formula, symmetry, case, functional, remark, result
BaPdTe, "F4̄3m, no. 216", -, rVV10, -, frequency of the lowest Γ-point optical mode (negative values denote imaginary frequencies) 43.59 cm^-1
InAu₂AsS₄, "P1, no. 1", -, PBEsol, -, "frequency of the lowest Γ-point optical mode (negative values denote imaginary frequencies) 29.79 cm^-1; orientationally averaged electronic relative permittivity ε_r,∞ 9.266; static refractive index n(0) averaged over directions 3.044"
Ni₂CuIn, "I4/mmm, no. 139", -, PET-OMat-S (machine-learned potential), -, frequency of the lowest Γ-point optical mode (negative values denote imaginary frequencies) 144.0 cm^-1
LaAuZn₂Sn, "I4mm, no. 107", -, PBEsol, -, frequency of the lowest Γ-point optical mode (negative values denote imaginary frequencies) 30.19 cm^-1
Ta₂BeNb₃, "R3̄m, no. 166", -, r2SCAN, -, frequency of the lowest Γ-point optical mode (negative values denote imaginary frequencies) -44.50 cm^-1
Cs2HfI6, Fm-3m, -, LDA, -, frequency of the lowest Γ-point optical mode (negative values denote imaginary frequencies) 15.92 cm^-1
TaMoC2, P-6, -, PET-MAD-S 1.6 (machine-learned potential), -, frequency of the lowest Γ-point optical mode (negative values denote imaginary frequencies) 132.1 cm^-1
Cs₂NaAlBr₆, "Fm3̄m, no. 225", -, PBEsol, -, "frequency of the lowest Γ-point optical mode (negative values denote imaginary frequencies) 20.87 cm^-1; orientationally averaged electronic relative permittivity ε_r,∞ 3.341; static refractive index n(0) averaged over directions 1.828; Δn (n_e − n_o) 0.000"
In₂PSb, "C2/m, no. 12", -, BEEF-vdW, -, frequency of the lowest Γ-point optical mode (negative values denote imaginary frequencies) 64.21 cm^-1
SrRuRhAs₂, "I4̄m2, no. 119", -, optB88-vdW, -, frequency of the lowest Γ-point optical mode (negative values denote imaginary frequencies) 92.67 cm^-1
AgSc₃As₂Se₂, "P4̄m2, no. 115", on the lattice of AgAl3As2Se2, r2SCAN, -, frequency of the lowest Γ-point optical mode (negative values denote imaginary frequencies) -55.34 cm^-1
MoPt₅, "P6̄2m, no. 189", -, PET-OMAD-S (machine-learned potential), -, frequency of the lowest Γ-point optical mode (negative values denote imaginary frequencies) 75.08 cm^-1
YZrF₆, "Fm3̄m, no. 225", -, r2SCAN, -, frequency of the lowest Γ-point optical mode (negative values denote imaginary frequencies) 51.09 cm^-1
ScRh2NiB, P4/mmm, -3% biaxial strain in the (110) plane, PBEsol, -, frequency of the lowest Γ-point optical mode (negative values denote imaginary frequencies) 24.96 cm^-1
scheelite-type YAsO₄, -, -, HSE06, -, frequency of the lowest Γ-point optical mode (negative values denote imaginary frequencies) 156.4 cm^-1
Ca3Y, Pm-3m, -, HSE12, -, frequency of the lowest Γ-point optical mode (negative values denote imaginary frequencies) 118.1 cm^-1
Si₅C₂Ge₂Sn, "R3m, no. 160", -, r2SCAN, -, frequency of the lowest Γ-point optical mode (negative values denote imaginary frequencies) 42.65 cm^-1
TlLiCd₃O₄, "Cm, no. 8", on the lattice of CsLiCd3O4, PBEsol, -, frequency of the lowest Γ-point optical mode (negative values denote imaginary frequencies) -33.70 cm^-1
YZn, "Cmcm, no. 63", on the lattice of YAl, PBEsol, -, frequency of the lowest Γ-point optical mode (negative values denote imaginary frequencies) 98.00 cm^-1
Sn₂S₃, "C2/m, no. 12", -, r²SCAN+rVV10, -, frequency of the lowest Γ-point optical mode (negative values denote imaginary frequencies) 46.86 cm^-1
LiFeSeS, "I2₁2₁2₁, no. 24", -, PBEsol, not the ground state; doubtful, frequency of the lowest Γ-point optical mode (negative values denote imaginary frequencies) 65.42 cm^-1
CaAl2As2, R-3m, -, LDA, -, frequency of the lowest Γ-point optical mode (negative values denote imaginary frequencies) 90.81 cm^-1
SrMg4, I4/m, -, HSE06, -, frequency of the lowest Γ-point optical mode (negative values denote imaginary frequencies) 39.64 cm^-1
TaMo3, Fm-3m, -, MACE-MPA-0 (machine-learned potential), -, frequency of the lowest Γ-point optical mode (negative values denote imaginary frequencies) 190.4 cm^-1